Calculated properties

[DD-PBE0 on HSE06 geometries] alpha-alumina [R-3c], Ge–C defect pair (Ge_Al–C_O), charge +1, spin 1, about C1 symmetry, nucleus: O with 4 Al at 1.86 to 2.00 Å, 2.68 Å from the atom with the most spin: a_iso(¹⁷O) = -12.4 MHz, ¹⁷O anisotropic HFCC A_aniso (A∥ = A_iso + 2A_aniso) = -3.69 MHz, ¹⁷O quadrupolar coupling constant CQ = 2.20 MHz, atomic spin population (Voronoi partitioning) = 0.043 electrons
[optB86b-vdW] bilayer of GaSe-type GaInS2 (S-Ga-In-S from the bottom) on ZrS2 midway between AbC AccA and AbC BaaB stacking, anion positions in capital letters, lowest plane first, strained to remove the lattice mismatch (remark: not checked against measurements): energy relative to AbC AccA stacking = 18.87 meV per unit cell, interlayer gap Δz between the interfacial atomic planes = 3.133 Å, electrostatic potential difference (vacuum above minus vacuum below) = -358.8 mV
[r2SCAN+rVV10] hydroxylated rutile SnO2(110) with 4.7 terminal OH and 4.7 μ-OH per nm², reaction O-Sn(tBu)(NMe2)2* + H2O → O-Sn(tBu)(NMe2)(OH)* + HNMe2 (co-reactant's ligand exchange; following O-H* + Sn(tBu)(NMe2)3 → O-Sn(tBu)(NMe2)2* + HNMe2; the grafted Sn is bonded to one O of the surface), in-plane supercell area 1.29 nm² (remark: sensitive to the slab's thickness): Bader charge of the reacting Sn atom at the transition state = 2.02 e, Bader charge of the reacting N atom at the transition state = -1.21 e, Bader charge of the reacting O atom at the transition state = -1.24 e, Bader charge of the reacting H atom at the transition state = 0.56 e
[r2SCAN+rVV10] diamond(100)-(2×1), with one H on each dimer atom, etch step (*C)2(*CH)CH + Cl(g) → (*C)2(*CH)C• + HCl(g) (Cl• taking H), 1.01 nm² cell (remark: this method missed its lab check on barriers; no saddle was found; semilocal DFT tends to lower or remove radicals' barriers; the gas has taken charge in one state, which semilocal DFT tends to put too low): energy barrier from the adsorbed state = 0.91 eV
[HSE06 (relaxed in HSE06)] one H sitting in an O vacancy of amorphous In-Y oxide having In:Y = 5:1, Fermi energy set to the CBM, with respect to ½O2 and ½H2 (remark: a learned potential made the glass; not checked against measurements): standard deviation of the formation energy over sites, charge state +1 = 0.21 eV
[HSE06 on r2SCAN geometries] Ga-Zn-O in the amorphous phase (Ga:Zn at. ratio 1:1), Zn atom (bonded to 4 O; 3.65 Å from the defect) (the lower in coupling of 2 such) at interstitial H (charge +1; as a hydroxyl; nearest metals Ga at 2.4 Å, Zn at 2.4 Å, Ga at 3.0 Å, Zn at 3.1 Å and Zn at 3.5 Å) (remark: such values missed their lab check; a learned potential made the glass): QCC C_Q for Zn-67 = -32.8 MHz
[HSE06 hybrid DFT] 4H-silicon carbide [P63mc], interstitial H atom complexed with vanadium incorporated on the Si sublattice, energetically preferred configuration in each charge state (remark: not checked against measurements): trap level Et − Ev (1+/2+) = 0.66 eV, pressure coefficient of the energy separation from the VBM up to the (+2/+1) level = 4 meV/GPa, d(EC − ET)/dp, +2/+1 level = -1 meV/GPa
[r2SCAN ΔSCF] zinc-blende InP [F-43m], P on In's site next to Sn on In's site, charge +1, atom: Sn with 4 P at 2.49 to 2.54 Å, part of the defect (remark: such values missed their lab check, which had only other elements; one k-point can split like atoms by about 0.3 eV): ΔEB(Sn 3d) relative to Sn_In (q = +1) = -0.27 eV, initial-state contribution to the Sn 3d core-level shift relative to substitutional Sn on the In site in charge state +1 = -0.28 eV, final-state relaxation contribution to the Sn 3d BE shift (reference: Sn on the In sublattice at charge +1) = 0.01 eV
[HSE06 on r2SCAN geometries] In-Zn-O in the amorphous phase (In:Zn at. ratio 1:2), O atom (bonded to 1 In and 3 Zn; 2.82 Å from the defect) at an O vacancy (charge +2; the missing O was bonded to 2 In and 2 Zn; nearest metals Zn at 2.2 Å, Zn at 2.7 Å, In at 2.8 Å, In at 3.0 Å and Zn at 3.1 Å) (remark: such values missed their lab check; a learned potential made the glass; the sign means little, as η is near 1): ¹⁷O quadrupole coupling constant (C_Q) = -2.50 MHz
[one-shot HSE06 on r2SCAN+rVV10 orbitals and geometries] freestanding (001)-oriented monoclinic Hf0.5Zr0.5O2 (P21/c) thin film with a thickness of 6 cation layers, 2×1 lateral cell, Hf and Zr alternating plane by plane, bare surfaces, 2 Sm on Hf sites and 1 O vacancy per 53 Å² cell, dopants in the second cation layer in from the face with the lower vacuum level before doping (remark: the same calculation in r2SCAN+rVV10 missed its lab check; includes a rearrangement of a face with the dopants in the middle): E_seg relative to the middle of the film (negative means favorable) = 0.019 eV per Sm
[r2SCAN-D4//ωB97X-D3(BJ)] pre-reaction complex of the gas-phase ligand exchange Sn(C2H5)2(CH3)2 + Zn(C2H5)2 → Sn(C2H5)3(CH3) + Zn(C2H5)(CH3), total electron spin 0 (remark: not checked against measurements): H_rel (298 K, separated reactants as zero) = -15.1 kJ/mol
[HSE06 hybrid DFT] B1 magnesium oxide, Mn incorporated on the Mg sublattice (Mn_Mg), charge 0, spin 5/2, about Oh symmetry, nucleus: Mn with 6 O at 2.16 Å, part of the defect and with the most spin (remark: transition-metal guests' couplings missed their lab check; the orbital term is left out, and may be large): ⁵⁵Mn Fermi contact parameter = -156 MHz, axial hyperfine constant b(⁵⁵Mn) (A∥ = A_iso + 2b) = 0.00 MHz
[HSE06//r2SCAN+rVV10] initially bare rutile GeO2(110), after adsorbing 1.9 HBr per nm², 1.07 nm² cell (remark: sensitive to the slab's thickness): E_HOMO of the slab's top half (vs. vacuum level) = -8.47 eV, local LUMO energy in the slab's upper half (vacuum level as zero) = -4.74 eV
[optB88-vdW//rev-vdW-DF2] HCOOH* → CHOH* + O* on EtCp-precovered Ir(211) (1.6 EtCp/nm²), slab cell with a surface area of 1.82 nm² (remark: not checked against measurements): energy of reaction with all species adsorbed separately = -0.68 eV
[a mean-field microkinetic model on rev-vdW-DF2 (worse than guessing on published processes)] thermal ALD of CuAl on Al/Cu-terminated η2-CuAl(001) (axes b < c < a) from [Cu(Me-amd)]2, then Al(CH3)2Cl, then H2, doses: 10 Pa for 2 s then 100 Pa for 10 s then 100 Pa for 10 s, with 5 s purges, Me-amd: N,N'-dimethylacetamidinate (remark: this model missed its lab check; growth from the precursor alone may be false; the precursor already loosens a ligand as it lands; the model has no sink for the precursor's carbon, so any that stays limits growth; saturation is unsure, as dense layers rebuild the surface; self-limited growth, off the film's composition, with solid C favoured; not yet steady): net Al loading per cycle at T = 200 °C = 0.030 atoms/nm², net Cu loading per cycle at T = 200 °C = 2.2 atoms/nm²
[HISS] V_O near the a-HfO2/a-SiO2 interface, depth in a-SiO2 = 1.5 Å, relative to interface 1 (remark: one site in one model; the same calculation in HSE06 missed its lab check): (+2/0) charge transition level above the VBM of amorphous HfO2 = 4.02 eV